First-principles data

TASK run on C_O with added H near the a-Al2O3/a-InGa3Zn2O8 interface, 5.9 Å deep in a-InGa3Zn2O8, measured from interface 1 (remark: one site in one model; the glass itself may hold the carrier; the passivant doesn't stay bonded at the defect; includes a wider rearrangement of the stack; an unsure charge correction; its depth differs with its charge; the same calculation in HSE06 missed its lab check) finished: E_t − E_v (+7/+5), a-InGa3Zn2O8 = 2.18 eV
TASK run on C on O's site with added H near the interface of amorphous HfO2 on amorphous InGa3Zn2O8, 1.9 Å into the amorphous InGa3Zn2O8 from interface 1 (remark: one site in one model; a metastable level in HSE06; the passivant doesn't stay bonded at the defect; includes a wider rearrangement of the stack; the same calculation in HSE06 missed its lab check) finished: E_t − E_v (+2/+1), a-InGa3Zn2O8 = 1.19 eV